crystal, space group, system, functional, remark, result
MgO, Fm-3m, "interstitial P, charge -1, no free-carrier scattering, 1e20 defects/cm³", HSE06 (partly with r2SCAN force constants) + T-matrix and Boltzmann transport, the same calculation in r2SCAN missed its lab check on dopants that give free carriers; the defect's scattering is probably a little low, mean phonon-defect scattering rate from the force-constant change alone (2 THz) 15 ns⁻¹; mean phonon-defect scattering rate from the force-constant change alone (3 THz) 120 ns⁻¹; mean phonon-defect scattering rate from the force-constant change alone (4 THz) 440 ns⁻¹; mean phonon-defect scattering rate from the force-constant change alone (6 THz) 450 ns⁻¹; mean phonon-defect scattering rate from the force-constant change alone (8 THz) 240 ns⁻¹; mean phonon-defect scattering rate from the force-constant change alone (12 THz) 330 ns⁻¹
3C-SiC, F-43m, "F dopant on a C site (F_C), 1 × 10²⁰ cm⁻³ defects in the +2 charge state, 1 unpaired electron each, excluding scattering by free carriers", r2SCAN + T-matrix and Boltzmann transport, "this method missed its lab check on dopants that give free carriers; the defect's scattering is probably a little low; leaves out scattering by the defect's spin or reorientation; rough, as an atom is too loosely held to be harmonic", mean phonon-defect scattering rate from the force-constant change alone (2 THz) 7.8 ns⁻¹; mean phonon-defect scattering rate from the force-constant change alone (3 THz) 780 ns⁻¹; mean phonon-defect scattering rate from the force-constant change alone (4 THz) 67 ns⁻¹; mean phonon-defect scattering rate from the force-constant change alone (6 THz) 73 ns⁻¹; mean phonon-defect scattering rate from the force-constant change alone (8 THz) 160 ns⁻¹; mean phonon-defect scattering rate from the force-constant change alone (12 THz) 86 ns⁻¹
ZnInGaO4, R3m, "Ba dopant on an In site (Ba_In), ordered approximant, net defect charge -1 e, 1×10²⁶ defects/m³, e-ph scattering omitted", r2SCAN + T-matrix and Boltzmann transport, "this method missed its lab check on dopants that give free carriers; the defect's scattering is probably a little low; the real, disordered material conducts heat much less well", mean phonon-defect scattering rate from the force-constant change alone (0.5 THz) 0.017 ns⁻¹; mean phonon-defect scattering rate from the force-constant change alone (1 THz) 0.30 ns⁻¹; mean phonon-defect scattering rate from the force-constant change alone (1.5 THz) 39 ns⁻¹; mean phonon-defect scattering rate from the force-constant change alone (2 THz) 5.9 ns⁻¹; mean phonon-defect scattering rate from the force-constant change alone (3 THz) 43 ns⁻¹; mean phonon-defect scattering rate from the force-constant change alone (4 THz) 53 ns⁻¹